Computed values

Calculations on a 2D sheet of ReOF2 (C2/m, No. 12) (layer number N = 1) with PBEsol (remark: doubtful) yield a work function Φ of 7.0 eV.
Calculations on the (110) RuIr surface (I41/amd, No. 141) (slab thickness = 8.1 Å) with MS-PBEl yield a work function Φ of 4.4 eV.